Tl5PuTe4 (C2/m) was studied in r2SCAN+rVV10, where its net magnetization equals 0.00 μB per atom.

Mo2NiP3 (C2/m) was studied in DFT (r2SCAN), where its Mo 4d PDOS at EF (states/eV/Mo atom) equals 0.74, its Ni 3d PDOS at EF (states/eV/Ni atom) equals 0.49 and its P 3p PDOS at EF (states/eV/P atom) equals 0.19.